Compound & Symmetry & System & Method & Remark & Result \\
\hline
uncovered (110) surface of GeO$_{2}$ with the rutile structure & - & ordered monolayer of the sulfonic acid C8H18O3S (R-SO3H → RSO3* + H*, R = octyl, H* on a surface anion), 2.8 molecules/nm², 1 per cell & r2SCAN+rVV10 on rev-vdW-DF2 geometries & this kind of calculation missed its lab check; sensitive to the slab's thickness; such changes were mostly too negative & work function change upon coating (vacuum level shift, no band bending) -1.92 eV \\
monoclinic (P21/c) Hf$_{0.5}$Zr$_{0.5}$O$_{2}$ where La occupies 6.25% of the cation sites and Cl occupies 3.12% of the anion sites & - & stress-free, Hf$_{15}$Zr$_{15}$La$_{2}$O$_{62}$Cl$_{2}$ SQS supercell, one configuration & r2SCAN+rVV10 & not checked against measurements & ΔE relative to the polar Pca2_1 phase -36.7 meV per formula unit \\
splitting of surface-bound CHCHCCHC into surface-bound CHCCHC and CH on the Si-terminated (210) face of HfSi (b shortest, a longest) & - & - & harmonic transition-state theory on RPBE//rev-vdW-DF2 & - & 200 °C forward rate constant, log10(k/s⁻¹) -3.3; 300 °C forward rate constant, log10(k/s⁻¹) -0.3; 400 °C forward rate constant, log10(k/s⁻¹) 1.8; log10 of the reverse rate constant in s⁻¹ at 300 °C, per site at unit coverages 4.6 \\
gaseous Co(O)H & - & name: hydridooxocobalt & binary-encounter-Bethe (BEB) theory on G0W0 levels//ωB97X-D3(BJ) & not checked against measurements & σ$_{ion}$ (total, electron impact, 100 eV) 5.54 Å²; σ$_{ion}$ (total, electron impact, 200 eV) 4.96 Å²; σ$_{ion}$ (total, electron impact, 500 eV) 3.32 Å²; σ$_{ion}$ (total, electron impact, 1000 eV) 2.14 Å² \\
α-cristobalite SiO$_{2}$(101) with a single-silanol density of 4.9 nm⁻² & - & band of the O-H stretch of weakly hydrogen-bonded OH bonded to Si (the higher in wavenumber of 2 such; 2 modes per cell) at the reacting site before the step O-H* + InMe3 → O-InMe2* + CH4, computational cell 1.6 nm² in area & GGA-PBEsol & not checked against measurements & per-cell infrared absorption intensity for light polarized normal to the surface 3.4 km/mol \\
β-Ga$_{2}$O$_{3}$ & No. 12 & Sr incorporated on the Ga sublattice, Ga site surrounded by 6 O atoms averaging 2.00 Å away, m$_{tot}$(q = +1) = 2 μB, m$_{tot}$(q = 0) = 1 μB, q = 0 not in its ground-state configuration & HISS & the same atoms are lower as another defect; such values missed their lab check & full width at half maximum of the emission band at 0 K for electron capture at charge +1 0.59 eV \\
solid Mn(C12H28NP2S2)2 (C12H28NP2S2 has SMILES CC(C)P(=S)(N=P([S-])(C(C)C)C(C)C)C(C)C) & - & 2 formula units per primitive cell of the P$\bar{1}$ molecular crystal & PBE0-D4//rev-vdW-DF2 & the same calculation in rev-vdW-DF2 missed its lab check on differences between like compounds & static energy of sublimation ΔE$_{sub}$, phonons and molecular vibrations excluded 179.7 kJ mol⁻¹; ΔH$_{sub}$(298 K) estimated as ΔE$_{static}$ − 2RT 174.7 kJ mol⁻¹; D4 dispersion correction to the static sublimation energy 201.8 kJ mol⁻¹ \\
V$_{2}$N & No. 162 & vacancy-assisted Zr migration, V-site substitutional–vacancy pair, vacancy also on the V site & optB86b-vdW on r2SCAN geometries & not checked against measurements & E$_{b}$(solute–vacancy), with E$_{b}$ > 0 for attraction 0.30 eV \\
bare wurtzite ZnO(10-10) & - & ordered monolayer of the carboxylic acid C13H26O2 (R-COOH → RCOO* + H*, R = dodecyl, H* on a surface anion), 3.98 molecules per nm², 2 per cell & rev-vdW-DF2 & not checked against measurements & energy of reaction per attached molecule starting from the unfunctionalised substrate and the gas (negative if downhill) -2.97 eV; SAM formation energy per area vs the unfunctionalized surface and gas-phase precursor (favorable when negative) -11.8 eV/nm² \\
bare GaN(10$\bar{1}$0) & - & reaction SiH2Cl2(g) → SiH2Cl* + Cl* (dissociative adsorption; SiH2Cl goes to the Ga atom and Cl to the N atom) at two top atoms that face each other across a trough (bare Ga and bare N), slab model with a 1.32 nm² lateral cell & rev-vdW-DF2//r2SCAN+rVV10 & r2SCAN+rVV10 missed its lab check on barriers; a lower path may exist & activation barrier relative to the adsorbed state 2.49 eV; transition-state energy relative to the separated reactants 1.89 eV; activation energy for the back reaction 0.80 eV; maximum uphill energy along the reaction pathway, from any state to any later one 2.49 eV \\
Cu(P(CH3)3)(acac) adsorbed on Al-terminated θ-CuAl2(001) precovered with 16.4 H per nm² & - & 1.83 nm² cell, acac: acetylacetonate & r2SCAN+rVV10//rev-vdW-DF2 & the same calculation in rev-vdW-DF2 missed its lab check on clean surfaces; the surface itself rearranges; a bond is so stretched that an adsorbate may be little more than its pieces; the layer rearranges into a higher form than its reference, and a lower one may exist; an adsorbed state may be short-lived; it may split as it lands; may include a further rebuilding of the surface & adsorption energy, with more negative values meaning stronger binding -2.81 eV \\
TaN & No. 189 & Ag incorporated on the N sublattice, element-rich limits at μ$_{i}$ = μ$_{i}$(pure element) or where a vacancy formation energy reaches zero, other compounds neglected & PBEsol on r2SCAN geometries & not checked against measurements; may not be converged with the cell's size & heat of solution of bulk silver at the Ta-rich limit 7.48 eV; heat of solution of bulk silver at the N-rich limit 10.17 eV \\
A-type La$_{2}$O$_{3}$ & - & complex formed by Zr incorporated on the La sublattice and F incorporated on the O sublattice, net charge -1, electron spin 1/2, host O site with 6 bonds to La averaging 2.73 Å, symmetry close to C1 & HSE & the cell is far too small for this state & total fluorine spin population 0.00 electrons; total lanthanum spin population 0.54 electrons; total oxygen spin population 0.46 electrons; total zirconium spin population 0.00 electrons \\
anatase-type TiO$_{2}$ with a clean exposed (101) plane & - & ordered monolayer of the carboxylic acid C8H8O2 (R-COOH → RCOO* + H*, R = benzyl, H* on a surface anion), 3.45 molecules/nm², 2 per cell & rev-vdW-DF2 & this kind of calculation missed its lab check; such changes were mostly too negative & work function change upon coating (vacuum level shift, no band bending) -1.15 eV \\
Hf$_{0.5}$Zr$_{0.5}$O$_{2}$, polar orthorhombic phase (Pca21) & - & coherent with the (101) plane of the polar phase at +2% biaxial strain, in its own most stable orientation, one SQS supercell (Hf$_{16}$Zr$_{16}$O$_{64}$) & r2SCAN+rVV10 & - & effective coordination number (ECN) of Hf 6.7; mean bond length around Hf 2.144 angstrom; effective coordination number (ECN) of Zr 6.7; mean bond length around Zr 2.155 angstrom; effective coordination number (ECN) of O 3.4; mean bond length around O 2.149 angstrom \\
bare α-Al$_{2}$O$_{3}$(0001) slab & - & band of the symmetric Si-C stretch of CH3 bonded to Si (mixed with the Al-O stretch of O bonded to three Al and Si; one mode per cell) at the reacting site after the step SiMe3Cl → SiMe3* + Cl*, computational cell 1.4 nm² in area & rev-vdW-DF2 & not checked against measurements; other bonds also changed, which the equation doesn't show; the product may have lower forms; less sure, as it couples to atoms that were held & per-cell infrared absorption intensity for light polarized normal to the surface 2.1 km/mol \\